Simulation summary

We ran DD-PBE0 on HSE06 geometries on Li in an interstitial position adjacent to a C substitutional on O in monoclinic Ga2O3 (charge 0, spin 1/2, on the O site with 4 Ga at a mean 2.01 Å, about C1 symmetry, nucleus: Li with 3 O at 1.78 to 1.89 Å, 1 C at 2.17 Å and 2 Ga at 2.27 to 2.33 Å, part of the defect, 2.17 Å from the atom with the most spin) (remark: this charge is never the stable one) and found that its ⁷Li isotropic hyperfine coupling constant is -1.04 MHz, its dipolar HFCC A_dip of ⁷Li (A∥ = A_iso + 2A_dip) is 1.80 MHz, its e²qQ/h for ⁷Li is -0.26 MHz and its N↑ − N↓ in the atom's Voronoi cell is 0.004 electrons.